DFT results

[HSE06 on r2SCAN geometries] amorphous indium gallium zinc oxide with an atomic ratio of In:Ga:Zn = 2:2:1, O atom (bonded to 3 Ga; 2.66 Å from the defect) at interstitial H (charge +1; as a hydroxyl; nearest metals Ga at 2.3 Å, Ga at 2.5 Å, Ga at 2.5 Å, In at 2.6 Å and Zn at 3.0 Å) (remark: such values missed their lab check; a learned potential made the glass): nuclear quadrupole coupling constant C_Q of ¹⁷O = 5.76 MHz
[optB88-vdW//rev-vdW-DF2] SiH3CH3 adsorbed on Si-terminated IrSi(011) (axes b < a < c) (remark: the same calculation in rev-vdW-DF2 missed its lab check on binding energies): ΔG_ads (harmonic approximation, 200 °C, 10 Pa) = 0.68 eV, ΔG_ads (harmonic approximation, 300 °C, 10 Pa) = 0.89 eV, ΔG_ads (harmonic approximation, 400 °C, 10 Pa) = 1.11 eV
[DFT (r2SCAN)] wurtzite AlN, Mg–H defect pair (Mg_Al–H_i), charge 0 (remark: such values missed their lab check): defect-induced change in the 1s binding energy of one nitrogen atom 0.5 Å from the center of the defect (initial-state model, relative to the perfect crystal) = 1.31 eV, defect-induced change in the 1s binding energy of one nitrogen atom 2.9 Å from the center of the defect (initial-state model, relative to the perfect crystal) = -0.53 eV, initial-state N 1s BE shift vs. the perfect crystal (avg. of 2 atoms, 3.0 Å from defect center) = -0.65 eV, initial-state N 1s BE shift vs. the perfect crystal (avg. of 2 atoms, 3.2 Å from defect center) = 0.12 eV, defect-induced change in the 1s binding energy of one nitrogen atom 3.3 Å from the center of the defect (initial-state model, relative to the perfect crystal) = 0.22 eV, defect-induced change in the 1s binding energy of one nitrogen atom 3.4 Å from the center of the defect (initial-state model, relative to the perfect crystal) = 0.23 eV
[DD-r2SCAN] hexagonal La2O3 (space group P-3m1), O vacancy (V_O), in its lowest form at each charge (remark: not checked against measurements): relaxation volume for q = +1, EF at the VBM = 4.5 Å^3, relaxation volume (charge state +1, electron reservoir at the CBM) = 4.9 Å^3
[HSE06 on r2SCAN geometries] amorphous form of In2O3, In atom (neighbours O at 2.11, 2.13, 2.13, 2.20 and 2.27 Å; nearest metal In at 3.19 Å; 2.39 Å from the defect) at an O vacancy (charge +2; the missing O was bonded to 4 In; nearest metals In at 2.2 Å, In at 2.4 Å, In at 2.4 Å, In at 2.7 Å and In at 4.0 Å) (remark: such values missed their lab check, which had only other elements; a learned potential made the glass): C_Q (e²qQ/h) of ¹¹⁵In = -235 MHz, asymmetry parameter of the nuclear quadrupole interaction = 0.49
[transition-state theory on optB88-vdW//r2SCAN+rVV10] clean (111) surface of copper, reaction [C4H9O3P]H* + Hf(OtBu)4 → [C4H9O3P]Hf(OtBu)3* + tBuOH (Hf(OtBu)4 = tetrakis(tert-butoxo)hafnium) at a full inhibitor layer of butylphosphonic acid (bound by BuPO3H2 → PC4H10O3* + ½ H2; 5.4 per nm²), less one molecule per cell,, 1.48 nm² cell, gas at 10 Pa (remark: not checked against measurements; a chelated product may be lower; a higher saddle may lie on the way; a product has no bond to the surface, and might desorb; an unconfirmed saddle; the reference layer relaxed to a lower form; the separated products may be too high; with estimated vibrations): log10 of the site-normalized net reaction rate in s⁻¹ at 150 °C, with competing channels neglected = -25.2, log10 of the site-normalized net reaction rate in s⁻¹ at 250 °C, with competing channels neglected = -21.2, log10 of the site-normalized net reaction rate in s⁻¹ at 350 °C, with competing channels neglected = -18.5
[r2SCAN-D4//ωB97X-D3(BJ)] gas-phase dissociative electron attachment e⁻ + Rh(allyl)(CO)2 → Rh(CO)2 + allyl⁻ (remark: not checked against measurements): Eth (thermochemical, 0 K) = 2.83 eV
[rev-vdW-DF2//r2SCAN+rVV10] non-crystalline Si3N4 with 4.3 surface NH2 and 4.3 surface NH per square nanometer, reaction MoOF4 → MoOF3* + F* (opening one of the surface's Si-N bonds), 1.16 nm² cell (remark: not checked against measurements; its edge-sharing tetrahedra may be unusually reactive; one patch of a glass that a learned potential made; the slab has a lower form): adsorbed-product state energy with respect to the isolated reactants = -1.45 eV